Calculated properties

- hexagonal GeO₂, Si interstitial: G0W0 from r2SCAN + r2SCAN relaxation energies (remark: a lower state may be missing; an unsure finite-size correction; a charge may not be stable; the host's gap may be too narrow; the carriers probably lie mostly on the host's atoms; the guest may have taken a host atom's site; not converged with the cell's size; not checked against measurements) transition level above valence band (+4/+3) 2.03 eV, transition level above valence band (+3/+2) 1.86 eV
- 2H-WS₂, B interstitial: hybrid DFT (HSE06) (remark: a lower state may be missing; a charge may not be stable; this method missed its lab check) transition level above valence band (+1/0) 0.33 eV, transition level below conduction band (+1/0) 1.26 eV, transition level above valence band (0/-1) 0.50 eV, transition level below conduction band (0/-1) 1.09 eV
- monoclinic ZrO₂, H-for-O substitution, Wyckoff position 4e, coordinated by 3 Zr and 1 O at an average distance of 2.21 Å: r2SCAN with HSE06 band edges + a polaron self-interaction correction (remark: a charge may not be stable; the host's gap may be too narrow; the carriers probably lie mostly on the host's atoms; this method missed its lab check) transition level above valence band (+1/0) 4.62 eV, transition level below conduction band (+1/0) 0.59 eV
- o-HfO₂ (space group Pca2₁), Si interstitial: DD-RSH-CAM (remark: a lower state may be missing; this method missed its lab check) transition level above valence band (+4/+2) 4.65 eV, transition level below conduction band (+4/+2) 2.45 eV, transition level above valence band (+2/0) 5.30 eV, transition level below conduction band (+2/0) 1.80 eV, transition level above valence band (0/-2) 5.67 eV, transition level below conduction band (0/-2) 1.43 eV
- interstitial hafnium within the layer of free-standing single-layer 1T-HfS₂: rev-vdW-DF2 (remark: such values missed their lab check) transition level above valence band (+2/+1) 0.70 eV, transition level below conduction band (+2/+1) 0.52 eV, transition level relative to the vacuum level (+2/+1) -5.82 eV
- 2H-WSe₂, Pt-for-W substitution: hybrid DFT (HSE06) (remark: spin-orbit coupling matters here, and is left out; less sure for a partly filled d or f shell) transition level above valence band (0/-1) 0.75 eV, transition level below conduction band (0/-1) 0.76 eV
- InGaZnO₄ (space group P2/m), Ga self-interstitial, cation-ordered structure, total magnetic moment 1 μB for q = +2 and 0 μB for q = +1, metastable configuration at q = +1: DFT (r2SCAN) (remark: one charge is never the lowest (negative U); the same atoms are lower as another defect; this method missed its lab check) transition level above valence band (+2/+1) 1.75 eV, transition level below conduction band (+2/+1) 0.04 eV
- orthorhombic YF3 (space group Pnma), Ge on Y's site: hybrid DFT (HSE06) (remark: the host's gap may be too narrow; this method missed its lab check) transition level above valence band (+1/-1) 4.52 eV, transition level below conduction band (+1/-1) 5.74 eV, transition level above valence band (-1/-2) 8.61 eV, transition level below conduction band (-1/-2) 1.66 eV
- zircon-type HfSiO₄, Ru interstitial: hybrid DFT (HSE06) (remark: a lower state may be missing; less sure for a partly filled d or f shell; the host's gap may be too narrow; this method missed its lab check) transition level above valence band (+4/+3) 0.46 eV, transition level below conduction band (+4/+3) 6.76 eV, transition level above valence band (+3/+2) 1.68 eV, transition level below conduction band (+3/+2) 5.53 eV, transition level above valence band (+2/+1) 3.99 eV, transition level below conduction band (+2/+1) 3.23 eV
- 4H-SiC (space group P63mc), Fe on Si's site, on the 2b site with 4 C neighbours at a mean 1.89 Å: r2SCAN with HSE06 band edges (remark: less sure for a partly filled d or f shell; a charge may not be stable; the host's gap may be too narrow; this method missed its lab check) transition level above valence band (-1/-2) 3.12 eV, transition level below conduction band (-1/-2) 0.02 eV
- zinc-blende Ge₀.₅Si₀.₅ (space group F4̄3m), Ta-for-Ge substitution: hybrid DFT (HSE06) (remark: spin-orbit coupling matters here, and is left out; less sure for a partly filled d or f shell; a charge may not be stable) transition level above valence band (+1/0) 0.05 eV, transition level below conduction band (+1/0) 1.04 eV
- beta-Si₃N₄ (space group P6₃/m), O interstitial, spin magnetic moments of 1 and 0 μB in charge states +1 and 0, respectively, metastable in charge state 0: DFT (r2SCAN) (remark: this method missed its lab check) transition level above valence band (+1/0) 0.27 eV, transition level below conduction band (+1/0) 4.72 eV
- alpha-quartz SiO₂, vacancy-B pair (Vac_O–B_Si), spin magnetic moments of 0 and 1 μB in charge states +1 and 0, respectively, metastable in charge state +1: HISS (remark: this method missed its lab check) transition level above valence band (+1/0) 4.38 eV, transition level below conduction band (+1/0) 4.60 eV
- β-Ga₂O₃, H-vacancy pair (Hᵢ–Vac_Ga), lowest-energy configuration for each charge state: hybrid DFT (HSE06) (remark: not checked against measurements) transition level above valence band (-1/-2) 2.10 eV, pressure coefficient of the transition level's height above the valence band (-1/-2) 17 meV/GPa, pressure coefficient of the transition level's depth below the conduction band (-1/-2) 29 meV/GPa
- cubic Sc₂O₃, P interstitial: r2SCAN with HSE06 band edges (remark: a lower state may be missing; the guest may have taken a host atom's site; the host's gap may be too narrow) transition level above valence band (-1/-3) 4.55 eV, transition level below conduction band (-1/-3) 1.14 eV
- an adatom of Ga on free-standing monolayer GaTe: r2SCAN+rVV10 (remark: such values missed their lab check) transition level above valence band (+1/0) 1.35 eV, transition level below conduction band (+1/0) 0.50 eV, transition level relative to the vacuum level (+1/0) -4.19 eV
- ordered Sc₀.₁₂₅Al₀.₈₇₅N (space group Cm), Si-for-N substitution, ordered-alloy cell, site 2a, Al coordination number 4, mean interatomic distance to these Al atoms 1.94 Å: hybrid DFT (HSE06) (remark: the host's gap may be too narrow; not checked against measurements) transition level above valence band (+1/0) 2.13 eV, transition level below conduction band (+1/0) 3.24 eV, transition level above valence band (0/-1) 2.74 eV, transition level below conduction band (0/-1) 2.63 eV
- cubic Y₂O₃, Ag-for-Y substitution, Wyckoff 8a site, 6-fold coordinated by O, mean neighbour distance 2.28 Å: G0W0 from r2SCAN + r2SCAN relaxation energies (remark: less sure for a partly filled d or f shell; the host's gap may be too narrow; not converged with the cell's size; not checked against measurements) transition level above valence band (+2/+1) 0.87 eV, transition level above valence band (-1/-2) 2.65 eV
- alpha-TeO2 (space group P41212), Ga on Te's site: DD-RSH-CAM (remark: a lower state may be missing; the carriers may be the host's own; a charge may not be stable; the host's gap may be too wide) transition level above valence band (-1/-3) 4.02 eV, transition level below conduction band (-1/-3) 0.91 eV
- ordered In₀.₇₅Al₀.₂₅As (space group P4̄3m), Ta-for-In substitution, ordered alloy: r2SCAN+rVV10 with HSE06 band edges (remark: spin-orbit coupling matters here, and is left out; less sure for a partly filled d or f shell) transition level above valence band (+2/+1) 0.39 eV, transition level below conduction band (+2/+1) 0.65 eV, transition level above valence band (+1/0) 0.86 eV, transition level below conduction band (+1/0) 0.18 eV
- MgO (space group Fm-3m), Sc on Mg's site, in its lowest form at each charge: DD-r2SCAN (remark: not checked against measurements) transition level above valence band (+1/0) 7.39 eV, pressure coefficient of the transition level's height above the valence band (+1/0) 12 meV/GPa, pressure coefficient of the transition level's depth below the conduction band (+1/0) 53 meV/GPa
- rutile MgF₂, As-for-F substitution: DD-RSH-CAM (remark: the host's gap may be too wide) transition level above valence band (+3/+2) 6.67 eV, transition level below conduction band (+3/+2) 7.53 eV, transition level above valence band (+2/+1) 7.94 eV, transition level below conduction band (+2/+1) 6.26 eV, transition level above valence band (+1/0) 8.71 eV, transition level below conduction band (+1/0) 5.49 eV
- O interstitial in 3:2:1 (In:Ga:Zn) amorphous In-Ga-Zn oxide, site of a peroxide dumbbell at defect charge 0, one O lying 1.86 Å from Ga and 2.18 Å from In, its partner 2.16 Å from Ga and 2.17 Å from In: HSE06 (relaxed in HSE06) (remark: a learned potential made the glass; not checked against measurements, and a related check on crystals missed; one site in one model) transition level above valence band (0/-2) 1.83 eV
- single Na atom adsorbed on a suspended 2H-MoS₂ monolayer: rev-vdW-DF2 (remark: a shallow level, mostly set by the cell's size; depends on the cell's size; such values missed their lab check) transition level above valence band (+1/0) 1.36 eV, transition level below conduction band (+1/0) 0.36 eV, transition level relative to the vacuum level (+1/0) -4.80 eV